{"compound": "Ga6Te2SeS3", "system": "two-dimensional (2D) nanosheet", "method": "DFT-r2SCAN", "remark": "doubtful: the cell and its end members may not have kept one structure", "enthalpy of mixing from the two-dimensional end members Ga2TeS and Ga2SeS of the same structure type [meV atom⁻¹]": -2.940}